At the r²SCAN+rVV10 with HSE06 band edges level, hexagonal Tc(10$\bar{1}$1)/half-Heusler LiZnN(110) (remark: this method failed a lab check: a barrier's change between two metals on one substrate) shows an electron barrier of 0.311 eV and a hole barrier of 1.59 eV.
According to r²SCAN+rVV10 with HSE06 band edges, the Ga(010)/Al$_2$O$_3$(0001) (corundum structure) interface has an electron barrier of 4.73 eV.
According to r²SCAN with HSE06 band edges, Au in contact with Ge(100) has an electron barrier of 0.682 eV and a hole barrier of -0.0293 eV. As measured, Au on Ge has a Schottky barrier for electrons of 0.59 eV (300 K, n-type, highest reported value) and a Schottky barrier for holes of 0.07 eV (interface Fermi level relative to valence-band maximum).
At the r²SCAN+rVV10 with HSE06 band edges level, fcc Ag(100)/cubic NaCl(100) (remark: this method failed a lab check: a barrier's change between two metals on one substrate) shows an electron barrier of 2.41 eV and a hole barrier of 4.27 eV. Experimentally, Ag on NaCl has a Schottky barrier for electrons of 4.3 eV (single crystal, internal photoemission threshold).
According to r²SCAN+rVV10 with HSE06 band edges, fcc Cu(100)/rhombohedral Ba$_3$W$_2$O$_9$(01$\bar{1}$2) (remark: this method failed a lab check: a barrier's change between two metals on one substrate) has an electron barrier of 1.25 eV and a hole barrier of 3.68 eV.
According to r²SCAN+rVV10 with HSE06 band edges, CsCl-type YbPd(110)/tetragonal HgCdTe$_2$(100) [zincblende (110)] (remark: this method failed a lab check: a barrier's change between two metals on one substrate) has an electron barrier of -0.519 eV and a hole barrier of 0.951 eV.
According to r²SCAN+rVV10 with HSE06 band edges, the Ga(010)/AlF$_3$(10$\bar{1}$0) (rhombohedral trifluoride structure) interface has an electron barrier of 2.24 eV.
According to r²SCAN with HSE06 band edges, Cu in contact with Ge(100) (remark: this method failed a lab check: a barrier's change between two contacts on one III–V crystal; this method failed a lab check: a barrier's change between two nitrides or other such compounds on Si or Ge) has an electron barrier of 0.563 eV and a hole barrier of 0.0892 eV. Measurements on Cu on Ge find a Schottky barrier for electrons of 0.52 eV (300 K, n-type).
According to r²SCAN+rVV10 with HSE06 band edges, P-421c Pd4S(001) on F-43m BN(100) (remark: this method failed a lab check: a barrier's change between two metals on one substrate) has an electron barrier of 3.49 eV and a hole barrier of 2.30 eV.
According to r²SCAN+rVV10 with HSE06 band edges, fcc Pt(100)/zinc-blende ZnTe(100) (remark: this method failed a lab check: a barrier's change between two metals on one substrate) has an electron barrier of 1.77 eV and a hole barrier of 0.268 eV.
At the r²SCAN+rVV10 with HSE06 band edges level, monolayer ZrSe2 on V(110) (remark: the sheet didn't stay whole; this method failed a lab check: a barrier's change between two contacts, against spectra) shows an electron barrier of 0.339 eV and a hole barrier of 0.703 eV.
According to r²SCAN+rVV10 with HSE06 band edges, In(101) on BeO(10−10) (wurtzite structure) has an electron barrier of 5.03 eV.
According to r²SCAN+rVV10 with HSE06 band edges, MoSi2-type TaNi$_2$(112)/cubic KZnF$_3$(100) (remark: this method failed a lab check: a barrier's change between two metals on one substrate) has an electron barrier of 2.88 eV and a hole barrier of 3.50 eV.
At the r²SCAN with HSE06 band edges level, CoSi in contact with InGaAs$_2$(001) (remark: this method failed a lab check: a barrier's change between two contacts on one III–V crystal; this method failed a lab check: a barrier's change between two nitrides or other such compounds on Si or Ge) shows an electron barrier of -0.0207 eV and a hole barrier of 0.540 eV.
At the r²SCAN+rVV10 with HSE06 band edges level, a Re(10$\bar{1}$0) contact to single-layer PtSe$_2$ (remark: the sheet didn't stay whole; this method failed a lab check: a barrier's change between two contacts, against spectra) shows an electron barrier of 1.89 eV and a hole barrier of -0.144 eV.
According to r²SCAN+rVV10 with HSE06 band edges, P63/mmc Ti2AlN(0001) on P31c Si3N4(10-10) (remark: this method failed a lab check: a barrier's change between two metals on one substrate) has an electron barrier of 3.43 eV and a hole barrier of 2.72 eV.